Calculated properties

Formula  Space group  System  Method  Remark  Result
gas-phase ligand substitution of RhCl₃ with SiH₃N(CH₃)₂, giving Rh(N(CH₃)₂)Cl₂ and releasing SiH₃Cl  -  -  transition-state theory with Eckart tunneling on ωB97M-V//ωB97X-D3(BJ)  not checked against measurements; in ωB97M-V at 300 °C it's limited by collisions, so only an upper bound; a ground state's spin is unsure; part of the path wasn't followed, so the barrier may be higher; needs a change of spin, so may be far slower; overstated, as the saddle lies below the reactants  log10 of the HPL rate coefficient (cm³ molecule⁻¹ s⁻¹) on the singlet PES at 100 °C -9.5; log10 of the HPL rate coefficient (cm³ molecule⁻¹ s⁻¹) on the singlet PES at 200 °C -9.5; log10 of the HPL rate coefficient (cm³ molecule⁻¹ s⁻¹) on the singlet PES at 300 °C -9.4; log10 of the HPL rate coefficient (cm³ molecule⁻¹ s⁻¹) on the singlet PES at 400 °C -9.4
SiHI$_2$/NiSi$_2$(111) (Si termination, PF$_3$ precoverage 1.7 nm⁻²)  -  1.15 nm² surface supercell  rev-vdW-DF2  an adsorbed state may be short-lived  shortest adsorbate-surface Si-Si bond length 2.34 angstrom; iodine–silicon bond length in the adsorbate 2.49 angstrom; silicon–hydrogen bond length in the adsorbate 1.50 angstrom
amorphous Ga-Zn oxide (Ga:Zn = 2:1)  -  O atom (bonded to 4 Ga; to 3 Ga without the defect; 3.19 Å from the defect) at an O vacancy (charge 0; the missing O was bonded to 3 Ga; nearest metals Ga at 1.6 Å, Ga at 1.7 Å, Zn at 3.4 Å, Zn at 3.4 Å and Ga at 3.5 Å)  r²SCAN  not checked against measurements; a learned potential made the glass; includes a lasting rearrangement of the glass; with the core hole its sign may differ  initial-state ΔBE(O 1s) vs. the O mean in the defect-free film 0.27 eV; change in the atom's initial-state O 1s binding energy on introducing the defect 0.26 eV
amorphous In-Ga-Zn-O (In:Ga:Zn = 5:1:3)  -  O atom (bonded to 4 In; 3.19 Å from the defect) at an O vacancy (charge 0; the missing O was bonded to 2 In and 2 Zn; nearest metals Zn at 1.6 Å, Zn at 1.7 Å, In at 2.0 Å, In at 2.3 Å and Ga at 3.3 Å)  LAK on r2SCAN geometries  such values missed their lab check; a learned potential made the glass; the structure isn't a minimum in HSE06  ¹⁷O QCC (C_Q) 2.43 MHz
AlH(CH$_3$) coadsorbed with a pre-existing acetylacetonate adlayer (2.4 acac per nm²) on an Al/Ni-terminated NiAl(110) slab  -  1.64 nm² cell, acac: acetylacetonate  r2SCAN+rVV10//rev-vdW-DF2  the same calculation in rev-vdW-DF2 missed its lab check on clean surfaces; the clean surface's cell may differ in width  E$_{ads}$ − E$_{ads}$(clean surface), positive if weaker -0.42 eV
orthorhombic Ni$_2$Si  No. 62  randomly placed Si vacancies, 12.0 per 100 lattice sites, i.e. 36% of the Si sublattice, ferromagnetic initialization  GGA-PBEsol  the lattice partly rebuilt itself on relaxing; not fully relaxed  shortest Si–Si distance 2.71 angstrom; minimum interatomic distance r$_{min}$ for Si-Ni pairs 2.16 angstrom; shortest Ni–Ni distance 2.24 angstrom
decomposition of adsorbed SiClN(CH$_3$)$_2$ to adsorbed N(CH$_3$)$_2$ and adsorbed SiCl on Si/Ti-terminated Ti$_5$Si$_3$(0001)  -  -  r2SCAN+rVV10//rev-vdW-DF2  the same calculation in rev-vdW-DF2 missed its lab check; run without spin, with rev-vdW-DF2's change with spin added; the program warned about an electronic state  forward barrier E$_a$,fwd, referenced to the adsorbed reactant 1.41 eV
rutile TiO$_2$  No. 136  iron dopant on a titanium site, total magnetic moment 3 μB for q = +1 and 4 μB for q = 0  r²SCAN  one charge is never the lowest (negative U); the spin is unsure; depends on the cell's size; such barriers missed their lab check, and real ones can be far lower  classical e⁻ capture barrier (CCD curve crossing, q$_{initial}$ = +1) 0.21 eV
interstitial C near the interface of SiO2 on 4H-SiC(1-100)  -  1.0 Å into the amorphous SiO2 from interface 2, bonded to 1 C + 1 O at charge +2, bonded to 1 C + 1 O + 1 Si at charge -2, Fermi level at the VBM of 4H-SiC, against graphite  r²SCAN  one site in one model; not converged with the cell's size; not checked against measurements  formation energy, charge state -2 7.98 eV
GaN  -  defect pair of a lithium dopant on a gallium site and an iron dopant on a gallium site, charge -2, Cs symmetry, local vibrational mode: the 8th highest of 9, in a phonon gap  r²SCAN  its lab check passed, but had no case like this  wave number within the harmonic approximation 420 cm⁻¹; harmonic frequency with ⁶Li replacing ⁷Li at the defect's Li site 429 cm⁻¹; harmonic vibrational frequency with one ¹⁴N atom 2.05 Å from the defect's Li replaced by ¹⁵N 417 cm⁻¹
ZrO$_2$ (orthorhombic, Pca21, polar) with 1.56% of the anions replaced by N and 1.56% by H  -  σ = 0, Zr$_{32}$O$_{62}$NH simulation cell, monodomain, direction 1 = longest axis, direction 3 = +P defined from the fluorite structure  LDA  not checked against measurements  piezoelectric charge constant d33 -2.9 pm/V; piezoelectric charge constant d31 -0.6 pm/V; piezoelectric charge constant d32 -3.0 pm/V; piezoelectric charge constant d15 -1.8 pm/V; piezoelectric charge constant d24 8.6 pm/V; thin-film piezoelectric coefficient d33,f along c, substrate-clamped -4.17 pm/V
single Zn adatom at a square-microfacet (A-type) step on the Hf(0001) surface  -  -  GGA-PBEsol  -  energy at the lower step edge relative to the terrace -0.464 eV
reaction Ni(s) + H2O2(g) → NiO(s) + H2O(g)  -  -  optB88-vdW//rev-vdW-DF2  not checked against measurements  reaction energy from total electronic energies -2.71 eV; ΔG$_{rxn}$ (200 °C, each gas at 1 bar) -2.64 eV; ΔG$_{rxn}$ (300 °C, each gas at 1 bar) -2.62 eV; ΔG$_{rxn}$ (400 °C, each gas at 1 bar) -2.61 eV
O dangling bond backed by a single Al near the interface of amorphous Al$_2$O$_3$ deposited on monolayer WSe$_2$  -  1.1 Å into the amorphous Al2O3 from interface 2, total charge 0, reaction: O-H → bare O + H on a nearby anion  HSE06+D3(BJ) + transition-state theory with a kT/h prefactor  one path at one site in one model; not checked against measurements  order of magnitude, log10(k/s⁻¹), of the forward rate with zero-point vibrational energy correction at 125 °C 1.5; order of magnitude, log10(k/s⁻¹), of the forward rate with zero-point vibrational energy correction at 400 °C 6.4
amorphous In-Ga-Zn-O (In:Ga:Zn = 2:3:1)  -  O atom (bonded to 3 In and 1 Zn; 3.23 Å from the defect) at an O vacancy (charge 0; the missing O was bonded to 1 In and 2 Ga; nearest metals In at 1.6 Å, Ga at 1.8 Å, Ga at 2.1 Å, In at 2.9 Å and In at 3.6 Å)  LAK on r2SCAN geometries  such values missed their lab check; a learned potential made the glass  ¹⁷O QCC (C_Q) -1.38 MHz
cubic W  No. 223  vacancy-mediated zirconium diffusion, occupying the W lattice site, associated with a missing W atom  PBEsol on r2SCAN geometries  not checked against measurements  migration barrier E$_m$ (∥ [100]) 3.65 eV; upper bound on the migration barrier for three-dimensional diffusion 3.86 eV; highest saddle-point energy for solute jumps, relative to the most stable solute–vacancy pair 0.14 eV; E$_b$(solute–vacancy), with E$_b$ > 0 for attraction 0.73 eV